{"formula": "monoclinic C12H6Br2Cu2FeN8", "sg": "C2/c, monoclinic", "xc": "r2SCAN+rVV10", "Bader partial charge averaged over Cu sites [e]": 0.69, "Bader partial charge averaged over Fe sites [e]": 1.42, "Bader partial charge averaged over C sites [e]": 0.61, "Bader partial charge averaged over N sites [e]": -1.35, "Bader partial charge averaged over H sites [e]": 0.12, "Bader partial charge averaged over Br sites [e]": 0.02}
{"formula": "trigonal Cr1 K3 O9 W2", "sg": "P-3m1, trigonal", "xc": "r2SCAN+U", "E_above_hull [meV per atom]": 23, "volumetric mass density [g/cm3]": 6.32}
{"formula": "cubic Al1 Au1 Gd1 Li1", "sg": "F-43m, cubic", "xc": "r2SCAN", "atomic volume [Å3/atom]": 19}
{"formula": "cubic Ac1 Au3 O12 Sc4", "sg": "Im-3, cubic", "xc": "r2SCAN", "closest Au–O contact distance [Å]": 2.03, "closest Sc–O contact distance [Å]": 2.12, "closest Ac–O contact distance [Å]": 2.74}